Computed values

When bis(ethylcyclopentadienyl)ruthenium adsorbed on a full inhibitor layer of trimethoxy(propyl)silane (bound by Si(nPr)(OMe)3 + H* → SiC5H13O2* + CH4O; 2.3 per nm²), less one molecule per cell, on hydroxylated (-111) surface of monoclinic ZrO2, with 4.5 bridging OH groups per nm² (A = 1.33 nm² per cell) is calculated with transition-state theory on HSE06-D3(BJ)//r2SCAN+rVV10 (remark: not checked against measurements; with estimated vibrations), the Arrhenius parameter E_a of molecular desorption at 250 °C is 1.26 eV, the decadic logarithm of the molecular desorption rate constant in s⁻¹ at 150 °C is 3.2, the decadic logarithm of the molecular desorption rate constant in s⁻¹ at 250 °C is 6.1 and the decadic logarithm of the molecular desorption rate constant in s⁻¹ at 350 °C is 8.0.

When HfCl4 adsorbed on a full inhibitor layer of CF3COOH (bound by CF3COOH + OH* → C2O2F3* + H2O; 3.4 per nm²), less one molecule per cell, on amorphous SiO2 with 4.1 OH per nm² (1.45 nm² cell) is calculated with transition-state theory on optB88-vdW//r2SCAN+rVV10 (remark: not checked against measurements; one patch of a glass that a learned potential made; the slab has a lower form; with estimated vibrations), the Arrhenius parameter E_a of molecular desorption at 250 °C is 0.90 eV, the decadic logarithm of the molecular desorption rate constant in s⁻¹ at 150 °C is 7.1, the decadic logarithm of the molecular desorption rate constant in s⁻¹ at 250 °C is 9.1 and the decadic logarithm of the molecular desorption rate constant in s⁻¹ at 350 °C is 10.5.

When bis(ethylcyclopentadienyl)ruthenium adsorbed on a full inhibitor layer of iodoethane (bound by EtI → C2H4* + I* + ½ H2; 2.5 per nm²), less one molecule per cell, on clean Ru(0001) surface (A = 1.57 nm² per cell) is calculated with transition-state theory on rev-vdW-DF2//r2SCAN+rVV10 (remark: not checked against measurements; with estimated vibrations), the Arrhenius parameter E_a of molecular desorption at 250 °C is 1.24 eV, the decadic logarithm of the molecular desorption rate constant in s⁻¹ at 150 °C is 3.7, the decadic logarithm of the molecular desorption rate constant in s⁻¹ at 250 °C is 6.5 and the decadic logarithm of the molecular desorption rate constant in s⁻¹ at 350 °C is 8.4.

We ran transition-state theory on optB88-vdW//r2SCAN+rVV10 on HfCl4 adsorbed on a full inhibitor layer of hexafluoroacetylacetone (enol) (bound by Hhfac → C5HO2F6* + ½ H2; 2.0 per nm²), less one molecule per cell, on clean W(110) surface (A = 1.48 nm² per cell) (remark: not checked against measurements; with estimated vibrations) and found that its Arrhenius parameter E_a of molecular desorption at 250 °C is 1.99 eV, its decadic logarithm of the molecular desorption rate constant in s⁻¹ at 150 °C is -5.4, its decadic logarithm of the molecular desorption rate constant in s⁻¹ at 250 °C is -0.8 and its decadic logarithm of the molecular desorption rate constant in s⁻¹ at 350 °C is 2.2.

We ran transition-state theory on optB88-vdW//r2SCAN+rVV10 on MoO2Cl2 adsorbed on a full inhibitor layer of pivalic acid (bound by tBuCOOH → C5H9O2* + ½ H2; 3.9 per nm²), less one molecule per cell, on TiN (100), bare (A = 1.78 nm² per cell) (remark: not checked against measurements; it binds more strongly between the inhibitors; the adsorbed precursor is ionized, so this holds only at about one per cell; with estimated vibrations) and found that its Arrhenius parameter E_a of molecular desorption at 400 °C is 0.65 eV, its decadic logarithm of the molecular desorption rate constant in s⁻¹ at 250 °C is 10.1, its decadic logarithm of the molecular desorption rate constant in s⁻¹ at 400 °C is 11.6 and its decadic logarithm of the molecular desorption rate constant in s⁻¹ at 550 °C is 12.4.

When MoO2Cl2 adsorbed on a full inhibitor layer of trimethoxy(propyl)silane (bound by Si(nPr)(OMe)3 + H* → SiC5H13O2* + CH4O; 2.5 per nm²), less one molecule per cell, on amorphous HfO2 with 6.7×10¹⁴ OH/cm² (A = 1.19 nm² per cell) is calculated with transition-state theory on ωB97M-V//r2SCAN+rVV10 (remark: not checked against measurements; one patch of a glass that a learned potential made; with estimated vibrations), the Arrhenius parameter E_a of molecular desorption at 400 °C is 1.52 eV, the decadic logarithm of the molecular desorption rate constant in s⁻¹ at 250 °C is 2.5, the decadic logarithm of the molecular desorption rate constant in s⁻¹ at 400 °C is 5.8 and the decadic logarithm of the molecular desorption rate constant in s⁻¹ at 550 °C is 7.9.

When MoOCl4 adsorbed on a full inhibitor layer of ethanol (bound by EtOH + OH* → C2H5O* + H2O; 5.4 per nm²), less one molecule per cell, on amorphous Al2O3 with 7.2×10¹⁴ OH/cm² (A = 1.11 nm² per cell) is calculated with transition-state theory on HSE06-D3(BJ)//r2SCAN+rVV10 (remark: not checked against measurements; one patch of a glass that a learned potential made; the slab has a lower form; with estimated vibrations), the Arrhenius parameter E_a of molecular desorption at 400 °C is 0.74 eV, the decadic logarithm of the molecular desorption rate constant in s⁻¹ at 250 °C is 10.3, the decadic logarithm of the molecular desorption rate constant in s⁻¹ at 400 °C is 11.9 and the decadic logarithm of the molecular desorption rate constant in s⁻¹ at 550 °C is 12.9.

When MoOF4 adsorbed on bare Co(0001) (0.84 nm² cell) is calculated with transition-state theory on optB88-vdW//r2SCAN+rVV10 (remark: not checked against measurements; the adsorbed molecule has a nearly broken bond), the Arrhenius parameter E_a of molecular desorption at 250 °C is 1.13 eV, the decadic logarithm of the molecular desorption rate constant in s⁻¹ at 150 °C is 3.6, the decadic logarithm of the molecular desorption rate constant in s⁻¹ at 250 °C is 6.2, the decadic logarithm of the molecular desorption rate constant in s⁻¹ at 350 °C is 8.0 and the decadic logarithm of the molecular desorption rate constant in s⁻¹ at 450 °C is 9.2.

When MoO2Cl2 adsorbed on a full inhibitor layer of trimethylamine (bound by NMe3 → C3H8N* + ½ H2; 3.3 per nm²), less one molecule per cell, on clean Mo(110) surface (A = 1.54 nm² per cell) is calculated with transition-state theory on rev-vdW-DF2//r2SCAN+rVV10 (remark: not checked against measurements; a better pose may have been missed; its electronic state is in doubt; with estimated vibrations), the Arrhenius parameter E_a of molecular desorption at 400 °C is 3.96 eV, the decadic logarithm of the molecular desorption rate constant in s⁻¹ at 250 °C is -20.0, the decadic logarithm of the molecular desorption rate constant in s⁻¹ at 400 °C is -11.5 and the decadic logarithm of the molecular desorption rate constant in s⁻¹ at 550 °C is -6.1.

When bis(ethylcyclopentadienyl)ruthenium adsorbed on a full inhibitor layer of (dimethylamino)trimethylsilane (bound by SiMe3(NMe2) + H* → SiC3H9* + C2H7N; 3.4 per nm²), less one molecule per cell, on amorphous InGaZnO4 with 6.9×10¹⁴ OH/cm² (A = 1.16 nm² per cell) is calculated with transition-state theory on HSE06-D3(BJ)//r2SCAN+rVV10 (remark: not checked against measurements; one patch of a glass that a learned potential made; the slab has a lower form; with estimated vibrations), the Arrhenius parameter E_a of molecular desorption at 250 °C is 0.68 eV, the decadic logarithm of the molecular desorption rate constant in s⁻¹ at 150 °C is 10.1, the decadic logarithm of the molecular desorption rate constant in s⁻¹ at 250 °C is 11.7 and the decadic logarithm of the molecular desorption rate constant in s⁻¹ at 350 °C is 12.7.

When tricarbonyl(2,3-dimethylbutadiene)ruthenium adsorbed on amorphous Si3N4 with 4.3 NH2 and 4.3 NH per nm² (1.16 nm² cell) is calculated with transition-state theory on rev-vdW-DF2//r2SCAN+rVV10 (remark: not checked against measurements; one patch of a glass that a learned potential made; the slab has a lower form), the Arrhenius parameter E_a of molecular desorption at 250 °C is 0.56 eV, the decadic logarithm of the molecular desorption rate constant in s⁻¹ at 150 °C is 11.2 and the decadic logarithm of the molecular desorption rate constant in s⁻¹ at 250 °C is 12.5.

We ran transition-state theory on ωB97M-V//r2SCAN+rVV10 on Mo(CO)6 adsorbed on amorphous Si2N2O (1.7 NH2/nm², 3.4 OH/nm², 3.4 NH/nm²) (A = 1.18 nm² per cell) (remark: not checked against measurements; one patch of a glass that a learned potential made; the slab has a lower form) and found that its Arrhenius parameter E_a of molecular desorption at 250 °C is 0.57 eV, its decadic logarithm of the molecular desorption rate constant in s⁻¹ at 150 °C is 10.1, its decadic logarithm of the molecular desorption rate constant in s⁻¹ at 250 °C is 11.4, its decadic logarithm of the molecular desorption rate constant in s⁻¹ at 350 °C is 12.3 and its decadic logarithm of the molecular desorption rate constant in s⁻¹ at 450 °C is 12.9.

When (cyclopentadienyl)tris(dimethylamido)hafnium adsorbed on a full inhibitor layer of pivalic acid (bound by tBuCOOH → C5H9O2* + ½ H2; 3.4 per nm²), less one molecule per cell, on clean Cu(111) surface (A = 1.48 nm² per cell) is calculated with transition-state theory on rev-vdW-DF2//r2SCAN+rVV10 (remark: not checked against measurements; the inhibitors move aside, over an unknown barrier; with estimated vibrations), the Arrhenius parameter E_a of molecular desorption at 250 °C is 0.81 eV, the decadic logarithm of the molecular desorption rate constant in s⁻¹ at 150 °C is 9.4, the decadic logarithm of the molecular desorption rate constant in s⁻¹ at 250 °C is 11.3 and the decadic logarithm of the molecular desorption rate constant in s⁻¹ at 350 °C is 12.5.

When H2O adsorbed on a full inhibitor layer of (dimethylamino)trimethylsilane (bound by SiMe3(NMe2) → SiC3H9* + C2H6N*; 1.3 per nm²) on bare TiSi2(001) in the C54 phase (A = 1.57 nm² per cell) is calculated with transition-state theory on r2SCAN+rVV10 (remark: this method missed its lab check on layers' densities and losses; the slab has a lower form), the Arrhenius parameter E_a of molecular desorption at 250 °C is 0.60 eV, the log₁₀ of the Arrhenius prefactor for desorption of the intact molecule, in s⁻¹, at 250 °C is 15.7, the decadic logarithm of the molecular desorption rate constant in s⁻¹ at 150 °C is 8.6, the decadic logarithm of the molecular desorption rate constant in s⁻¹ at 250 °C is 10.0, the decadic logarithm of the molecular desorption rate constant in s⁻¹ at 350 °C is 10.9 and the decadic logarithm of the molecular desorption rate constant in s⁻¹ at 450 °C is 11.5.

When tetrakis(dimethylamido)titanium adsorbed on a full inhibitor layer of butanethiol (bound by BuSH + OH* → C4H9S* + H2O; 2.7 per nm²), less one molecule per cell, on amorphous TiO2 with 4.1×10¹⁴ OH/cm² (A = 1.46 nm² per cell) is calculated with transition-state theory on HSE06-D3(BJ)//r2SCAN+rVV10 (remark: not checked against measurements; one patch of a glass that a learned potential made; with estimated vibrations), the Arrhenius parameter E_a of molecular desorption at 250 °C is 1.57 eV, the decadic logarithm of the molecular desorption rate constant in s⁻¹ at 150 °C is 2.0, the decadic logarithm of the molecular desorption rate constant in s⁻¹ at 250 °C is 5.6 and the decadic logarithm of the molecular desorption rate constant in s⁻¹ at 350 °C is 8.0.

When SiCl4 adsorbed on bare Si(100) in the p(2×2) buckled-dimer reconstruction (A = 1.18 nm² per cell) is calculated with transition-state theory on HSE06-D3(BJ)//r2SCAN+rVV10 (remark: not checked against measurements), the Arrhenius parameter E_a of molecular desorption at 250 °C is 0.51 eV, the decadic logarithm of the molecular desorption rate constant in s⁻¹ at 150 °C is 9.4, the decadic logarithm of the molecular desorption rate constant in s⁻¹ at 250 °C is 10.6, the decadic logarithm of the molecular desorption rate constant in s⁻¹ at 350 °C is 11.4 and the decadic logarithm of the molecular desorption rate constant in s⁻¹ at 450 °C is 11.9.